1. H/Si(001)-(2×1), reaction Ge2H6(g) + H* → GeH3* + GeH4(g) (exchange with a surface group; the molecule's Ge atom gives one of its own H atoms to the leaving group, and takes the surface's) at a surface Ge atom next to Ge, slab model with a 2.36 nm² lateral cell: ωB97M-V//r2SCAN+rVV10 (remark: not checked against measurements) activation energy from the adsorbed state 1.82 eV, ETS − E(separated reactants) 1.32 eV, reverse barrier height with respect to the products in their adsorbed state 1.90 eV, overall kinetic barrier for reaction and desorption (largest cumulative climb between any state and a later one) 1.82 eV
2. monoclinic ZrO2(-111), hydroxylated (4.5 bridging OH per nm²), bis(ethylcyclopentadienyl)ruthenium adsorbed on a full inhibitor layer of acetic acid (bound by AcOH + OH* → C2H3O2* + H2O; 4.5 per nm²), 1.33 nm² of surface per supercell: optB88-vdW//r2SCAN+rVV10 (remark: not checked against measurements) molecular ΔE_ads (negative for binding) -1.14 eV
3. subsurface interstitial H under the Rh(111) surface, 1.8 H atoms/nm², most stable site up to 2.15 Å deep: BEEF-vdW on rescaled rev-vdW-DF2 geometries (remark: the same calculation in rev-vdW-DF2 missed its lab check on pure metals) absorption energy per H atom with respect to H2 gas (negative when exothermic) 0.37 eV, energy relative to adsorbed H 0.69 eV
4. the reaction C2H5* → CH3* + CH2* on Si-terminated tetragonal WSi2(112): harmonic transition-state theory on optB88-vdW//rev-vdW-DF2 (remark: the same calculation in rev-vdW-DF2 missed its lab check on barriers) 200 °C forward rate constant, log10(k/s⁻¹) -13.8, 300 °C forward rate constant, log10(k/s⁻¹) -9.2, 400 °C forward rate constant, log10(k/s⁻¹) -5.9
5. RhSi (space group P2_1/c), r2SCAN-relaxed structure, a < b < c: HSE06 + Boltzmann transport with a constant mean free path (remark: the same calculation in r2SCAN missed its lab check; its Fermi surface is small, so slight doping could change this greatly) ordinary Hall effect (OHE) coefficient averaged over orientations at 295 K (weak field, negative for electrons) 23.3 ×10⁻¹⁰ m³/C
6. amorphous In-Ga-Zn-O (In:Ga:Zn = 2:1:2), O atom (bonded to 2 Ga and 1 Zn; 3.09 Å from the defect) at interstitial H (charge -1; as a hydroxyl; nearest metals Zn at 2.5 Å, In at 2.7 Å, Ga at 2.7 Å, Ga at 2.9 Å and Ga at 3.0 Å): r2SCAN (remark: such values missed their lab check; a learned potential made the glass; it may ionize in a larger cell; metals trap two of the electrons, and in HSE06 such forms are almost never as stable as charge +1; includes a lasting rearrangement of the glass) NQCC C_Q for ¹⁷O 4.60 MHz, asymmetry parameter η of the electric field gradient tensor 0.46
7. (101) surface of α-cristobalite SiO2 with 4.9 Q³ silanols/nm², band of the O-H stretch of weakly hydrogen-bonded OH bonded to Si (one mode per cell) at the reacting site before the step O-H* + SiH3(NiPr2) → O-SiH3* + HNiPr2, computational cell 1.6 nm² in area: r2SCAN+rVV10 (remark: not checked against measurements) out-of-plane IR intensity per cell 18 km/mol
8. gaseous RuCl2Br, name: bromodichlororuthenium: binary-encounter-Bethe (BEB) theory on Hartree-Fock orbitals with an ωB97M-V threshold (remark: not checked against measurements; Hartree-Fock's electronic state may differ from DFT's) peak electron-impact total ionization cross section (TICS) 13.8 Å², electron energy E_max at peak ionization cross section 72 eV
9. alpha-Al2O3 (space group R-3c), C on O's site next to interstitial H, charge +3, atom: C with 1 H at 1.06 Å, 2 O at 1.47 to 1.51 Å and 2 Al at 2.14 to 2.25 Å, part of the defect: HSE06 ΔSCF on r2SCAN geometries (remark: such values missed their lab check) C 1s core-level shift with respect to C_Al in the +1 charge state -3.58 eV
10. bare TiN(100) surface, reaction HfCl4 → HfCl3* + Cl* at a full inhibitor layer of pyridine (bound by pyridine → C5H4N* + ½ H2; 4.5 per nm²), 1.78 nm² of surface per supercell: r2SCAN+rVV10 (remark: not checked against measurements; other bonds change too; the inhibitors move aside, over an unknown barrier) adsorbed-product state energy with respect to the isolated reactants -0.11 eV
11. amorphous In-Ga-Zn oxide (In:Ga:Zn = 4:2:3), In atom (neighbours O at 2.11, 2.17, 2.19, 2.26 and 2.35 Å; H at 1.83 Å; nearest metal In at 3.03 Å; 1.83 Å from the defect) at an O vacancy holding one H (charge +1; as H on metal; the missing O was bonded to 3 In; nearest metals In at 2.0 Å, In at 2.5 Å, Zn at 2.8 Å, In at 2.9 Å and In at 3.3 Å): LAK ΔSCF on r2SCAN geometries (remark: not checked against measurements; a learned potential made the glass; without the cell's charged background, about 0.2 eV higher per unit of positive charge) EB(In 3d) − ⟨EB(In 3d, defect-free film)⟩ -0.29 eV
12. gaseous Fe(CO)(NO)2, name: carbonyldinitrosyliron: ωB97M-V//ωB97X-D3(BJ) (remark: not checked against measurements; spin-contaminated) IP_vert 8.19 eV, adiabatic ionization potential 7.73 eV, EA_v 0.95 eV, adiabatic electron affinity 1.44 eV, vertical electron detachment energy of the anion 1.61 eV